H abstraction from HCOOH* forming HCOO* and H* on Rh(111) functionalized with 1.3 acac per nm², 1.57 nm² cell, acac: acetylacetonate by rev-vdW-DF2 (remark: not checked against measurements) → energy of reaction with all species adsorbed separately -0.66 eV
hydroxyl-covered α-Al$_2$O$_3$(0001) surface bearing 15.3 bridging OH groups nm⁻², reaction O-H* + Mn(iPr-amd)2 → O-Mn(iPr-amd)* + HiPr-amd (first ligand exchange; iPr-amd = N,N'-diisopropylacetamidinato), in-plane supercell area 1.37 nm² by HSE06-D3(BJ)//r2SCAN+rVV10 (remark: not checked against measurements) → overall reaction energy, from separated reactants to separated products -0.53 eV, reaction energy from separated reactants to separated products, best site found -1.01 eV, energy of the adsorbed products relative to the separated reactants, before desorption -1.36 eV, desorption energy of the gaseous product 0.83 eV
SiCl$_2$I* dissociation to SiClI* + Cl* on the CoSi$_2$(110) surface exposing both Co and Si by RPBE//rev-vdW-DF2 (remark: not checked against measurements) → energy of reaction with all species adsorbed separately 0.21 eV
surface dissociation of AlH$_2$(dmap)* into AlH$_2$* and dmap* on Al-terminated NiAl(100), dmap: 1-dimethylamino-2-propoxide by r2SCAN+rVV10//rev-vdW-DF2 (remark: this method puts whole depositions too far uphill) → energy of reaction with all species adsorbed separately 0.51 eV
surface reaction SiH$_3$CH$_3$* → CH$_3$* + SiH$_3$* on CoSi(100) (Co/Si termination) precovered with 0.6 iPr-dad/nm², 1.56 nm² cell, iPr-dad: 1,4-diisopropyl-1,4-diazabutadiene by r2SCAN+rVV10//rev-vdW-DF2 (remark: not checked against measurements; the energy of spin polarization is rev-vdW-DF2's; an adsorbed state may be short-lived; it may split as it lands; the slab's lower magnetic state isn't used) → energy of reaction with all species adsorbed separately -0.37 eV
dissociation of adsorbed MoCl$_5$ into adsorbed MoCl$_4$ and Cl on Cl-precovered Mo(321) (7.2 Cl atoms per nm²), slab cell with a surface area of 1.11 nm² by rev-vdW-DF2 (remark: this method puts whole depositions too far uphill; the layer rearranges into a higher form than its reference, and a lower one may exist; an adsorbed state may be short-lived; it may split as it lands) → energy of reaction with all species adsorbed separately -1.85 eV
scission of surface-bound SiCl(CH$_3$)$_3$ into surface-bound SiCl(CH$_3$)$_2$ and CH$_3$ on Ni(111) by RPBE//rev-vdW-DF2 (remark: not checked against measurements) → energy of reaction with all species adsorbed separately 0.09 eV
clean AlN(000-1)-2×2 with Al adatoms, reaction CBr4(g) → CBr3* + Br* (dissociative adsorption; CBr3 goes to the Al adatom and Br to the N rest atom) at an adatom and the nearest rest atom (bare Al and bare N), 1.00 nm² cell by r2SCAN+rVV10 (remark: not checked against measurements) → reaction energy from separated reactants to product -2.61 eV
CH$_3$CH(CH$_3$)O* dissociation to CH$_3$CHCH$_3$* + O* on the TiN(100) surface exposing both N and Ti by optB88-vdW//rev-vdW-DF2 (remark: not checked against measurements) → energy of reaction with all species adsorbed separately 0.20 eV
bare Ge(100), with buckled dimers (p(2×2)), reaction Ti(NMe2)4 → Ti(NMe2)3* + NMe2* (dissociative adsorption), 1.28 nm² cell by HSE06-D3(BJ)//r2SCAN+rVV10 (remark: not checked against measurements) → reaction energy from separated reactants to product -2.12 eV, reaction energy relative to the separated reactants, product at the best site found -2.61 eV
bare Ir(111), reaction OMe* → H2C=O* + H* (ligand's decomposition on a metal; following MeOH → OMe* + H), 1.02 nm² cell by rev-vdW-DF2//r2SCAN+rVV10 (remark: not checked against measurements) → energy of reaction 0.06 eV, ΔE$_r$ (product at best site found) -0.24 eV
β-Si$_3$N$_4$(0001) slab with 6.0 NH$_2$ and 6.0 NH surface sites per nm², reaction N-H* + N-AlMe(OiPr)* → (N)2Al(OiPr)* + CH4 (later ligand exchange; following N-H* + AlMe2(OiPr) → N-AlMe(OiPr)* + CH4; the grafted Al is bonded to one N and two NH2 of the surface), A$_{cell}$ = 1.50 nm² by HSE06-D3(BJ)//r2SCAN+rVV10 (remark: not checked against measurements; other bonds change too) → energy of reaction including desorption of the gaseous product 0.04 eV, energy change to the adsorbed products, before desorption -0.13 eV, desorption energy of the gas-phase product 0.17 eV
ZnF2(110), ligand transfer F* + AlCl(CH3)2 → Cl* + AlF(CH3)2, which hands Cl to a top Zn atom (originally bonded to 5 F; already with 1 Cl in place of as many F), 1.65 nm² cell by rev-vdW-DF2//r2SCAN+rVV10 (remark: not checked against measurements; other bonds change too) → ΔE from separated reactants to adsorbed products, prior to desorption -1.41 eV
amorphous Si2N2O with 1.7 NH2, 3.4 OH and 3.4 NH per nm², reaction NH2* + MeOH → OMe* + NH3 (surface group's replacement), A$_{cell}$ = 1.18 nm² by RPBE//r2SCAN+rVV10 (remark: not checked against measurements; its edge-sharing tetrahedra may be unusually reactive; one patch of a glass that a learned potential made) → energy of the separated products relative to the separated reactants -0.26 eV, reaction energy ΔE$_r$ before product desorption, referenced to the separated reactants -0.16 eV, desorption energy of the gas-phase product -0.10 eV
glassy Nb$_2$O$_5$, reaction Nb-O + CH3OH → Nb-OCH3 + H-O of one molecule with one Nb-O bond, one scissile bond of 2.05 Å selected for a low-lying transition state, with 6 O around the target Nb and 2 Nb around the leaving O, whose other bond is at 135° to it by rev-vdW-DF2 on r2SCAN+rVV10 geometries (remark: the same calculation in r2SCAN+rVV10 missed its lab check on reaction energies; a learned potential made the glass; the search is unsure in glasses with a metal; the attacked bond doesn't fully break) → Δ$_r$E relative to the infinitely separated molecule and glass, negative if exoergic 0.09 eV
reaction Cu(hfac)* → Cu* + hfac* on Al/Cu-terminated θ-CuAl2(101), hfac: hexafluoroacetylacetonate by r2SCAN+rVV10//rev-vdW-DF2 (remark: this method puts whole depositions too far uphill; the surface itself rearranges) → energy of reaction with all species adsorbed separately -0.02 eV
decomposition of adsorbed CHCHCHCHCCH to adsorbed CHCHCH and adsorbed CHCCH on Hf/N-terminated HfN(100) by r2SCAN+rVV10//rev-vdW-DF2 (remark: not checked against measurements) → energy of reaction with all species adsorbed separately 0.23 eV
dissociation of adsorbed SiIOH into adsorbed OH and SiI on the (110) surface of tetragonal MoSi$_2$, Mo/Si-terminated by rev-vdW-DF2 (remark: not checked against measurements) → energy of reaction with all species adsorbed separately 0.18 eV
scission of surface-bound SiCl$_2$CH$_3$ into surface-bound CH$_3$ and SiCl$_2$ on W(110) by optB88-vdW//rev-vdW-DF2 (remark: not checked against measurements) → energy of reaction with all species adsorbed separately 0.09 eV
the reaction SiF2CH3* → SiFCH3* + F* on Si-terminated HfSi(210) (axes b < c < a) by rev-vdW-DF2 (remark: not checked against measurements) → energy of reaction with all species adsorbed separately -0.17 eV
reaction Al(CH3)3I* + Cu* → Al(CH3)2I* + Cu(CH3)* on Cu(111) by r2SCAN+rVV10//rev-vdW-DF2 (remark: this method puts whole depositions too far uphill; an adsorbate has partly split) → energy of reaction with all species adsorbed separately -0.60 eV
borosilicate glass with a 4:15 molar ratio of boron to silicon (model composition Si$_{30}$B$_8$O$_{72}$), reaction B-O + H2 → B-H + H-O of one molecule with one B-O bond, at one 1.37 Å bond of the attacked BO3 unit, selected for low transition-state energy, the leaving O bridging 1 B and 1 Si at an angle of 124° by r2SCAN on r2SCAN+rVV10 geometries (remark: the same calculation in r2SCAN+rVV10 missed its lab check on reaction energies; the glass is a bond-switching model) → Δ$_r$E relative to the infinitely separated molecule and glass, negative if exoergic 0.75 eV
glassy InGaZnO$_4$, reaction Zn-O + HBr → Zn-Br + H-O of one molecule with one Zn-O bond, one scissile bond of 1.92 Å picked for a low-energy TS, attacked Zn centre bearing 4 O, departing O bearing 2 Ga and 1 Zn at 122° and 123° to the scissile bond by PBE0-D3(BJ) on r2SCAN+rVV10 geometries (remark: the same calculation in r2SCAN+rVV10 missed its lab check on reaction energies; a learned potential made the glass; other bonds change too; the search is unsure in glasses with a metal; the molecule falls apart with no barrier; the attacked bond doesn't fully break; includes a lasting rearrangement of the glass) → Δ$_r$E relative to the infinitely separated molecule and glass, negative if exoergic -0.51 eV
F migration from adsorbed ZrF$_4$ to adsorbed Al(CH$_3$CH(CH$_2$)CH$_3$)2 to give Al(CH$_3$CH(CH$_2$)CH$_3$)2F* + ZrF$_3$* on Al-terminated D023-ZrAl$_3$(110) by r2SCAN+rVV10//rev-vdW-DF2 (remark: this method puts whole depositions too far uphill) → energy of reaction with all species adsorbed separately 0.54 eV